First-principles data

At the r2SCAN with HSE06 band edges level, Sn$_{4}$As$_{3}$ on a 6H-SiC(0001) substrate (remark: this method failed its lab check) shows an electron barrier of 0.95 eV and a hole barrier of 1.96 eV. At the r2SCAN+rVV10 with HSE06 band edges level, a film of palladium(111) on zabuyelite-structured lithium carbonate (001) shows an electron barrier of 4.48 eV. According to r2SCAN with HSE06 band edges, dinickel germanide on an AlGaAs$_{2}$(001) substrate (remark: this method failed a lab check: a barrier's change between two contacts on one III–V crystal; this method failed a lab check: a barrier's change between two nitrides or other such compounds on Si or Ge) has an electron barrier of 0.90 eV and a hole barrier of 0.84 eV. At the r2SCAN with HSE06 band edges level, Pd$_{5}$B$_{2}$ on a β-Ga$_{2}$O$_{3}$(100) substrate (remark: this method failed its lab check) shows an electron barrier of 0.58 eV and a hole barrier of 3.61 eV.